Calculated properties

Zr diffusion along the Ir(111)/Ti-terminated TiN(111) coincidence interface, matched at 16:13 surface cells, rotated by 13.9°, TiN strained by 0.8% and 0.8%; DFT (PBEsol) (remark: the same calculation in r2SCAN missed its lab check; an idealized interface; metastable, as the host can rebuild around the defect); activation energy including any defect formation (along [-101]): 3.99 eV; activation energy including any defect formation (along [1-21]): 3.99 eV; activation energy in the easiest direction minus the bulk's: -0.47 eV; activation energy in the easiest direction minus the bulk's, plus the segregation energy: -0.50 eV
ordinary Si-O bond near the o-phase Hf0.5Zr0.5O2(100)/a-SiO2 interface, 0.6 Å into the amorphous SiO2 from interface 1, total charge 0, reaction: Si-O + HCl → Si-Cl + H-O; r2SCAN meta-GGA (remark: one path at one site in one model; only H's modes are counted, with one too many at the saddle; not checked against measurements); zero-point correction to the forward barrier (with hydrogen): 0.092 eV; zero-point correction to the forward barrier (with deuterium): 0.065 eV; zero-point correction to the reverse barrier (with hydrogen): -0.001 eV; zero-point correction to the reverse barrier (with deuterium): -0.001 eV; zero-point correction to the reaction energy (with hydrogen): 0.094 eV; zero-point correction to the reaction energy (with deuterium): 0.066 eV
Ta (space group Im-3m), rhenium replacing tantalum at the 71-degree mixed (1/2)⟨111⟩ dislocation, Burgers vector 1/2⟨111⟩, line along ⟨111⟩, glide plane (110), one defect per 8.5 Å of line; DFT (PBEsol) (remark: the same calculation in r2SCAN missed its lab check); binding energy to the dislocation (positive if they attract): 0.07 eV
amorphous Ga-Zn oxide (Ga:Zn = 5:1), mean spectrum of 8 random O atoms, defect-free, quenched sample 4, 1 eV broadening, energy scale calibrated to ZnO's measured peak; r²SCAN with half a core hole (remark: such values missed their lab check; a learned potential made the glass); onset of the O K-edge absorption (where the cross-section reaches 0.25 Mb): 532.84 eV; centroid of the O K-edge absorption (over 528 to 548 eV): 539.32 eV; peak energy of the O K-edge absorption (the only peak): 536.3 eV
alpha-quartz GeO2 (space group P3121), F on O's site next to Y on Ge's site, charge -1, spin 1/2, about C1 symmetry, nucleus: O with 2 Ge at 1.74 to 1.77 Å, 3.41 Å from the atom with the most spin; r²SCAN on HSE06 geometries (remark: this charge is never the stable one); quadrupole coupling eQVzz/h of ¹⁷O: -7.05 MHz; net spin on the atom (in its Voronoi cell): 0.016 electrons
Zn on Hf's site near the interface of amorphous HfO2 on amorphous InGa3Zn2O8, 0.1 Å into the amorphous InGa3Zn2O8 from interface 1, at a site bonded to 6 O; TASK (remark: one site in one model; a metastable level in HSE06; the glass itself may hold the carrier; includes a wider rearrangement of the stack; not converged with the cell's size; its depth differs with its charge; the same calculation in HSE06 missed its lab check); transition level above valence band of amorphous InGa3Zn2O8 (-1/-2): 0.97 eV
hydroxyl-covered anatase TiO2(001) with a terminal OH density of 4.7 × 10¹⁴ cm⁻², N atom (bonded to 3 C, and to Ti of the surface) of intact adsorbed NEt3, coverage 0.78 per nm²; PBEsol ΔSCF on r²SCAN+rVV10 geometries (remark: the real surface's full reconstruction is left out; at best metastable, as a reacted form is lower); core-level N 1s binding energy (from the vacuum level of the adsorbate-free surface, calibrated to one measured line): 404.69 eV
bare GaAs (110) substrate, C atom (bonded to 2 H, O and C; one of 4 alike) of intact adsorbed Si(OEt)4, coverage 0.74 per nm²; r²SCAN ΔSCF on r²SCAN+rVV10 geometries (remark: its lab check passed, but had no case like this; less sure, as electrons probably drifted into a level that the hole pulls down); core-level C 1s binding energy (from the vacuum level of the adsorbate-free surface, calibrated to one measured line): 291.69 eV
pristine Cu(111), F atom (in F5Mo; bonded to Mo, and to Cu of the surface; F-Mo 1.94 Å, F-surface Cu 2.14 Å; one of 2 alike) of the adsorbed product of the step MoF6 → MoF5* + F*, coverage 1.14 per nm²; r²SCAN ΔSCF on r²SCAN+rVV10 geometries (remark: not checked against measurements; may be in another magnetic state; the product may have lower forms); core-level F 1s binding-energy shift (relative to F bonded to Mo in gaseous MoF6, after adding the adsorbate-free surface's work function): -5.05 eV; initial-state part of the F 1s shift (relative to F bonded to Mo in gaseous MoF6, after adding the adsorbate-free surface's work function): -1.29 eV; final-state (screening) part of the F 1s shift (relative to F bonded to Mo in gaseous MoF6, after adding the adsorbate-free surface's work function): -3.76 eV
regular Hf-O bond near the interface of HfO2/nitrided SiO2 on Si(001), 1.1 Å into the amorphous SiO2 from interface 2, the first interface of SiO2 with HfO2, total charge 0, reaction: Hf-O + HF → Hf-F + H-O; HISS (remark: one path at one site in one model; may include a change elsewhere in the stack; not checked against measurements); energy of the initial state relative to the neutral site alone and HF in the gas: -0.22 eV; energy of the final state relative to the neutral site alone and HF in the gas: 1.52 eV
threefold-coordinated Si with back bonds to one Ge, one O and one Si near the interface of HfO2/SiO2 on Si-strained Si0.5Ge0.5(001), 0.4 Å into the Si0.5Ge0.5 from interface 4, the lower (001) face of Si0.5Ge0.5 against SiO2, total charge 0, reaction: among the atoms of Si• + HF, a step that breaks Hf-F and forms Si-F; HSE06 hybrid DFT (remark: one path at one site in one model; a more direct path may be much lower; the reactants have a lower arrangement; not checked against measurements); forward barrier: 1.59 eV
transition state in the aqueous oxidation of the Ge-Ge bond of Ge(GeH3)3-GeH3 (a cluster model of germanium) by H2O2, 3 further explicit waters, etchant at 1 mol/L, one-step oxidation; at this point: 2 Ge-O bonds form, Ge-Ge breaks and O-O breaks; B3LYP-D4/C-PCM; Ge-Ge distance (bond to the leaving group): 2.523 Å; magnitude of the imaginary frequency: 470 cm-1; Ge-O distance (forming bond): 2.618 Å; angle between the forming bond and the bond to the leaving group: 52 degrees
amorphous In-Ga oxide (In:Ga = 1:2), In atom (bonded to 5 O at 2.07 to 2.21 Å), defect-free, quenched sample 8; r²SCAN with semicore states (remark: such values missed their lab check, which had only other elements; a learned potential made the glass; the sign means little, as η is near 1); quadrupole coupling C_Q of ¹¹⁵In: -201 MHz
HfZrO4 (space group Pc), Ag on Hf's site, polar orthorhombic phase, Hf and Zr in alternate (001) planes, charge +1, spin 1, about C1 symmetry, nucleus: O with 2 Zr at 2.18 to 2.27 Å, 1 Hf at 2.24 Å, 1 O at 2.35 Å and 1 Ag at 2.52 Å, with the most spin; HSE06 hybrid DFT (remark: a lower, rearranged state exists); isotropic ¹⁷O hyperfine coupling a: -23.7 MHz; axial ¹⁷O hyperfine coupling b (A∥ = a + 2b): -57.1 MHz; quadrupole coupling eQVzz/h of ¹⁷O: -12.8 MHz; field-gradient asymmetry η: 0.12; net spin on the atom (in its Voronoi cell): 0.737 electrons; net s spin on the atom (in its PAW sphere): 0.011 electrons
TiSi (space group Pnma), chemical (antisite) disorder, long-range order parameter 0.90, where 1 is ordered and 0 random, begun with parallel moments; DFT (PBEsol) (remark: relaxed without spin); shortest distance from Si to the nearest Si: 2.27 Å; shortest distance from Si to the nearest Ti: 2.40 Å; shortest distance from Ti to the nearest Ti: 2.42 Å
adsorbate-free (100) surface of Si0.5Ge0.5 with p(2×2)-ordered tilted dimers, C atom (bonded to 3 H and Al; one of 2 alike) of intact adsorbed AlMe2Cl, coverage 0.82 per nm²; r²SCAN ΔSCF on r²SCAN+rVV10 geometries (remark: its lab check passed, but had no case like this; one random arrangement of the alloy; at best metastable, as a reacted form is lower); core-level C 1s binding energy (from the vacuum level of the adsorbate-free surface, calibrated to one measured line): 288.31 eV
bare Ge(100), with buckled dimers (p(2×2)), band of the antisymmetric Si-C stretch of CH3 bonded to Si (mixed with the rock of CH3 bonded to Si; one mode per cell) at the reacting site after the step SiMe3(NMe2) → SiMe3* + NMe2*, 1.3 nm² cell; DFT (PBEsol) (remark: the product may have lower forms); harmonic wavenumber: 677 cm-1
the gas-phase protolysis Rh(C2H4)2(acac) + N2H4 → Rh(NH2NH)(C2H4)2 + Hacac, Hacac: acetylacetone (enol), acac: acetylacetonate; transition-state theory with Eckart tunneling on PW6B95-D3(BJ)//ωB97X-D3(BJ) (remark: the same calculation in ωB97M-V missed its lab check on rates; a lower saddle may exist; another path may be far faster); log10 of the rate constant in cm³ molecule⁻¹ s⁻¹ (100 °C, high-pressure limit): -27.6; log10 of the rate constant in cm³ molecule⁻¹ s⁻¹ (200 °C, high-pressure limit): -24.8; log10 of the rate constant in cm³ molecule⁻¹ s⁻¹ (300 °C, high-pressure limit): -22.9; log10 of the rate constant in cm³ molecule⁻¹ s⁻¹ (400 °C, high-pressure limit): -21.6
IrCp(CO) adsorbed on Ir(100); rev-vdW-DF2 (remark: an adsorbate's ring lies on the surface, and has nearly left its metal); net Bader charge on the adsorbate: -0.14 e; work function change on adsorption (one adsorbate per 1.19 nm²): -0.67 eV; highest harmonic wavenumber of the adsorbate: 3044 cm-1
NiSi (space group Pnma), Pt-N pair (Pt on Ni's site and N off-centre on a vacant Ni site), MnP type structure, 96-site supercell; PBEsol on rescaled r²SCAN geometries (remark: not checked against measurements; may include binding to the vacancy beside N); binding energy (of the most stable configuration found, positive if they attract): 0.324 eV
4H-SiC, arsenic–aluminum complex (As(Si)–Al(Si)), 4H polytype, charge 0, on the Si site with 4 C at 1.89 to 1.90 Å and the Si site with 4 C at 1.88 to 1.89 Å, atom: Al with 4 C at 1.97 to 1.99 Å, part of the defect; r2SCAN meta-GGA; Bader charge of Al (ground state): 2.30 e
zinc-blende ZnTe, germanium at the tellurium position (Ge(Te)), charge -2; r2SCAN meta-GGA; distance from Ge to Zn (the 4 nearest Zn): 2.36 Å; stretching force constant between Ge and Zn (the 4 nearest Zn): 7.3 eV/Å²
N on O's site near the interface of amorphous Al2O3 on amorphous In3GaZn2O8, 5.3 Å into the amorphous Al2O3 from interface 1, at a site bonded to 4 Al; HISS (remark: one site in one model; shallow levels aren't counted); stable charge with the Fermi level at the VBM of amorphous In3GaZn2O8: 1 e; stable charge with the Fermi level at the CBM of amorphous In3GaZn2O8: -1 e
SnSSe (S-Sn-Se from the top) on PtSe2 in the AbC AbC stacking, sites lettered from the bottom, anions in capitals, strained to a common lattice; rev-vdW-DF2 with spin-orbit coupling (remark: not checked against measurements); valence band maximum relative to the vacuum above (at 0.31 of the way from Γ to K): -5.821 eV; share of the valence band maximum on layer 1 from the bottom: 82 %; share of the valence band maximum on layer 2 from the bottom: 18 %; conduction band minimum relative to the vacuum above (at M): -5.578 eV; share of the conduction band minimum on layer 1 from the bottom: 11 %; share of the conduction band minimum on layer 2 from the bottom: 89 %